formula & case & theory & remark & result \\
\hline
bond-switching model of amorphous SiO2 at normal density & one He atom, at the migration bottleneck of one glass model, inside a ring with 7 Si and 7 O members, centred 2.44 Å from the nearest atom before gas insertion, tightest contact 2.47 Å from guest He to host O & transition-state theory on r2SCAN+rVV10 & this method missed its lab check on average over such films; the glass is a bond-switching model; uncertain by an order of magnitude or more; this model of silica is too open, and so too permeable & log10 P at 25 °C for that cell (dilute-gas permeability P in mol/(m·s·Pa)) -14.7; log10 P at 200 °C for that cell (dilute-gas permeability P in mol/(m·s·Pa)) -14.1; log10 P at 400 °C for that cell (dilute-gas permeability P in mol/(m·s·Pa)) -13.7; log10 P at 900 °C for that cell (dilute-gas permeability P in mol/(m·s·Pa)) -13.3 \\
OSG network (SiCOH) of composition Si32C16O48H32 whose bridging units are 25% CH2 & one Xe atom & transition-state theory on r2SCAN on r2SCAN+rVV10 geometries & not checked against measurements; the glass is a bond-switching model; may hold only below about 10^4 Pa; uncertain by an order of magnitude or more; a real film may be far more permeable & log10 permeability in mol/(m s Pa) at 25 °C (dilute-gas limit, median of 5 cells) -45.0 \\
amorphous SiBCN with 8% H (modelled as Si28B24N54C8H10) & one Kr atom, at one cell's bottleneck, in a ring of 4 Si, 3 B and 7 N atoms, centred 1.6 Å from the nearest atom of the undisturbed glass, closest contact Kr to B 2.17 Å & transition-state theory on r2SCAN+rVV10 & not checked against measurements; the glass is a bond-switching model; uncertain by an order of magnitude or more; a real film may be far more permeable & log10 P at 200 °C for that cell (dilute-gas permeability P in mol/(m·s·Pa)) -76.2; log10 P at 400 °C for that cell (dilute-gas permeability P in mol/(m·s·Pa)) -57.9 \\
borophosphosilicate glass with three B and two P to 14 Si (modelled as Si28B6P4O75) & one NH3 molecule, at one cell's bottleneck, in a ring of 9 Si, 1 P and 10 O atoms, centred 2.12 Å from the nearest atom of the undisturbed glass, closest contact H to O 1.93 Å & transition-state theory on r2SCAN+rVV10 & not checked against measurements; the glass is a bond-switching model; may hold only below about 10^-1 Pa; a lower path may be missing; uncertain by an order of magnitude or more; a real film may be far more permeable & log10 P at 25 °C for that cell (dilute-gas permeability P in mol/(m·s·Pa)) -26.8 \\
porous methylated silica glass (SiCOH) containing two CH3 groups per three Si (modeled by Si27C18O45H54) & one Ne atom & transition-state theory on r2SCAN on r2SCAN+rVV10 geometries & not checked against measurements; the glass is a bond-switching model; may be far too high, as there is hardly a barrier; uncertain by an order of magnitude or more; a real film may be far more permeable; in some cells what the saddle joins is unconfirmed, or a lower path may be missing, or the top is approximate, as no saddle converged & log10 permeability in mol/(m s Pa) at 25 °C (dilute-gas limit, median of 5 cells) -12.0; log10 permeability in mol/(m s Pa) at 200 °C (dilute-gas limit, median of 5 cells) -12.1; log10 permeability in mol/(m s Pa) at 400 °C (dilute-gas limit, median of 5 cells) -12.1 \\
hydrogenated amorphous silicon carbonitride (SiCN:H) with 21% H (modelled as Si46N32C26H28) & one H2 molecule, at one cell's bottleneck, in a ring of 9 Si, 4 C and 5 N atoms, centred 1.55 Å from the nearest atom of the undisturbed glass, closest contact H to H 1.71 Å & transition-state theory on r2SCAN+rVV10 & not checked against measurements; the glass is a bond-switching model; for the intact gas, which may also react with the glass; uncertain by an order of magnitude or more; a real film may be far more permeable & log10 P at 25 °C for that cell (dilute-gas permeability P in mol/(m·s·Pa)) -29.6; log10 P at 200 °C for that cell (dilute-gas permeability P in mol/(m·s·Pa)) -23.6; log10 P at 400 °C for that cell (dilute-gas permeability P in mol/(m·s·Pa)) -20.5 \\
hydrogenated amorphous silicon carbonitride (SiCN:H) with 39% H (modelled as Si36N22C28H54) & one CH4 molecule, at one cell's bottleneck, centred 2.11 Å from the nearest atom of the undisturbed glass, closest contact H to H 1.95 Å & transition-state theory on r2SCAN+rVV10 & not checked against measurements; the glass is a bond-switching model; uncertain by an order of magnitude or more; a real film may be far more permeable & log10 P at 25 °C for that cell (dilute-gas permeability P in mol/(m·s·Pa)) -19.0; log10 P at 200 °C for that cell (dilute-gas permeability P in mol/(m·s·Pa)) -17.2; log10 P at 400 °C for that cell (dilute-gas permeability P in mol/(m·s·Pa)) -16.2 \\
organosilica glass (SiCOH) with Si:CH3 = 3:1 (model composition Si30C10O55H30) & one CH4 molecule, at the migration bottleneck of one glass model, centred 1.27 Å from the nearest atom before gas insertion, tightest contact 2.01 Å from guest H to host H & transition-state theory on r2SCAN+rVV10 & not checked against measurements; the glass is a bond-switching model; uncertain by an order of magnitude or more; a real film may be far more permeable & log10 P at 25 °C for that cell (dilute-gas permeability P in mol/(m·s·Pa)) -23.7; log10 P at 200 °C for that cell (dilute-gas permeability P in mol/(m·s·Pa)) -20.3; log10 P at 400 °C for that cell (dilute-gas permeability P in mol/(m·s·Pa)) -18.4 \\